DFT results

- (011̄2) GaRuF₆ surface (R3̄, no. 148), F-terminated, with 2 F beneath: r2SCAN meta-GGA calculated energy gap at the surface 0.31 eV
- (001) CeCoAl surface (C2/m, no. 12), Ce-terminated, with CoAl beneath: r2SCAN meta-GGA surface energy σ 1.30 J/m²
- 1T-PtS₂ (P3̄m1, no. 164), sulfur vacancy: r2SCAN+rVV10 with HSE06 band edges 300 K emission peak width (FWHM) for capture of a VBM hole by the -1 charge state 0.22 eV
- Zr₅NiSb₃ (P6₃/mcm, no. 193), neutral zirconium vacancy, Wyckoff position 4d (1/3, 2/3, 0), Zr-rich conditions: r2SCAN meta-GGA unrelaxed defect formation energy 1.51 eV, change in total magnetic moment 0.0 Bohr magnetons
- ilmenite-type CuVO₃ (R3̄, no. 148), copper-on-vanadium antisite: r2SCAN with HSE06 band edges (remark: further charges may be stable) zero-phonon line (ZPL) for hole capture at q = -3 0.99 eV, dFC (hole capture, initial charge state -3) 0.01 eV, emission peak energy for radiative hole capture in charge state -3 0.98 eV, 300 K emission peak width (FWHM) for capture of a VBM hole by the -3 charge state 0.05 eV
- (101̄0) Laves phase U₂Fe₃Ge surface, terminated by half a plane of Ge, with 2 Fe beneath: r2SCAN meta-GGA on-site magnetic moment μ of the outermost Fe atoms 2.55 Bohr magnetons, on-site magnetic moment μ of the outermost U atoms 2.40 Bohr magnetons
- wurtzite ZnO, pair made of an oxygen vacancy and sulfur on the oxygen site: HSE06 hybrid DFT net spin moment at charge +2 0 Bohr magnetons, net spin moment at charge 0 0 Bohr magnetons
- (021) W₅Mo surface (Cmmm, no. 65), terminated by half a plane of Mo, with W beneath: r2SCAN meta-GGA Mo surface-atom displacement along the outward normal, referenced to the slab center -0.22 Å
- (112̄1) YbCd₂Sb₂ surface (P3̄m1, no. 164), Cd-terminated, with Sb beneath: r2SCAN+rVV10 E_vac − EF 4.58 eV
- SrIn2S4 (Fddd), interstitial S: HSE06 hybrid DFT (0/+2) charge transition level above the VBM 0.85 eV, (0/+2) charge transition level below the CBM 2.37 eV, (-2/0) charge transition level above the VBM 2.25 eV, (-2/0) charge transition level below the CBM 0.97 eV
- BaIr2GaP (I4mm), (103) surface, ending in Ir over Ga: r2SCAN meta-GGA E_vac − EF 3.80 eV
- wurtzite BeO, tantalum diffusing interstitially, doubly positive, unpaired electrons: 1: r2SCAN meta-GGA 2D migration barrier in the (0 0 1) plane 1.81 eV